[r²SCAN+D3(BJ)] Al2S2Se [C2/m], sheet, 2 layers: electron affinity = 3.55 eV
[DFT-r2SCAN] NaGaSi(112̄0) surface [No. 194], 8.2 Å slab: electron affinity = 3.64 eV
[DFT-PBEsol] MgHgTe2 [Pmn21], (100) surface, 6.9 Å film: electron affinity = 3.77 eV
[DFT-PBEsol] FrK2H3 [P-3m1], (11-20) surface, 4.1 Å film: electron affinity = 0.95 eV
[HSE12] LaCuS₂(112̄0) surface [No. 156], 12.1 Å slab: electron affinity = 2.03 eV
[DFT-HSE06] Ca₂LaBiO₆(112̄0) surface [No. 148], 6.0 Å slab: electron affinity = 3.62 eV
[DFT-r2SCAN] LaAlWO₆(112̄0) surface [No. 149], 7.6 Å slab: electron affinity = 3.74 eV
[WC] InSbO₃, Ge dopant on an In site (Ge_In) in a sheet, 1 out of 6: electron affinity = 3.07 eV
[r²SCAN+D3(BJ)-ATM] CdHg3Te4 [R3m], (11-20) surface, 11.5 Å film: electron affinity = 4.34 eV
[r²SCAN+SOC] SrCaNF(112̄0) surface [No. 160], 10.8 Å slab: electron affinity = 1.56 eV
[DFT-PBEsol] AcBr₂I(010) surface [No. 63], 12.2 Å slab: electron affinity = 3.55 eV
[DFT-HSE06] SnTaNbO6 [Cm], (010) surface, 5.8 Å film: electron affinity = 3.52 eV
[r²SCAN+rVV10] CsMnVCl₆(112̄0) surface [No. 149], 6.3 Å slab: electron affinity = 5.01 eV
[DFT (LDA)] GaAlBi2 [R3m], (11-20) surface, 9.0 Å film: electron affinity = 3.87 eV
[HISS+SOC] Ag₂SiSe₃(010) surface [No. 14], 3.4 Å slab: electron affinity = 3.15 eV
[r²SCAN+rVV10] Pt3TeS4Se [R3], sheet, 1 layer (remark: doubtful): electron affinity = 4.01 eV
[DFT-HSE06] VMoTaO₆(001) surface [No. 113], 17.1 Å slab (remark: doubtful): electron affinity = 4.22 eV
[HSE03] InAl2Sb3 [Imm2], (010) surface, 6.7 Å film: electron affinity = 4.69 eV
[DFT-PBEsol] strontium metatantalate, slab cut parallel to the (010) plane, ca. 8 Å thick, in the ordered crystal's own setting: electron affinity = 2.71 eV
[DFT-r2SCAN] CaZnPH(112̄0) surface [No. 166], 6.0 Å slab: electron affinity = 3.02 eV
[r²SCAN+D3(BJ)] SrH2S2 [P-3m1], sheet, 2 layers: electron affinity = 1.30 eV
[DFT-HSE06] Ge6SiC [Cm], (010) surface, 9.4 Å film: electron affinity = 4.43 eV
[DFT-r2SCAN] RbNbS₃(010) surface [No. 36], 12.1 Å slab: electron affinity = 4.68 eV
[DFT-r2SCAN] Cd₃Hg₂S₄Te(100) surface [No. 44], 8.5 Å slab: electron affinity = 4.47 eV